When a (001)-oriented surface of Sr4Ti4CN7 in P-42m is calculated with RPBE, the RPBE-calculated nitrogen adsorption energy ΔE_N* is 0.93 eV. We ran RPBE on the (111) surface of La2SnBi in Cmcm and found that its RPBE-calculated nitrogen adsorption energy ΔE_N* is -1.08 eV. When the (110) surface of Mn5Si2 in P41212 is calculated with RPBE, the RPBE-calculated nitrogen adsorption energy ΔE_N* is -0.99 eV. When a (100)-oriented surface of YNi4In in F-43m is calculated with RPBE, the RPBE-calculated nitrogen adsorption energy ΔE_N* is -0.11 eV. When tantalum phosphide in I41md is calculated with RPBE, the RPBE-calculated nitrogen adsorption energy ΔE_N* is -1.09 eV. We ran RPBE on the (010) surface of SrLa2Ge2Si in Cmcm and found that its RPBE-calculated nitrogen adsorption energy ΔE_N* is -0.87 eV. When BaRu2Si in Cmcm is calculated with RPBE (remark: −0.74 eV on another face), the RPBE-calculated nitrogen adsorption energy ΔE_N* is -1.59 eV. When a (001)-oriented surface of Mo2Mn6Si2B3 in Pmmn is calculated with RPBE, the RPBE-calculated nitrogen adsorption energy ΔE_N* is -1.47 eV. We ran RPBE on a (001)-oriented surface of LaCoAl in C2/m and found that its RPBE-calculated nitrogen adsorption energy ΔE_N* is -1.10 eV, its DFT-RPBE N2 adsorption energy is -0.83 eV and its RPBE adsorption energy difference ΔE_N − ΔE_N2 is -0.27 eV. We ran RPBE on a (121)-oriented surface of CeAl4 in Imma and found that its RPBE-calculated nitrogen adsorption energy ΔE_N* is -0.96 eV. When a (0001)-oriented surface of CaOs2 in P63/mmc (slab: large) is calculated with RPBE, the RPBE-calculated nitrogen adsorption energy ΔE_N* is -0.85 eV, the RPBE-calculated oxygen adsorption energy ΔE_O* is -1.12 eV and the difference in energy of adsorption (N minus O) at the GGA-RPBE level is 0.27 eV. When a (101)-oriented surface of LaCuZn in Pnma is calculated with RPBE, the RPBE-calculated nitrogen adsorption energy ΔE_N* is -1.14 eV.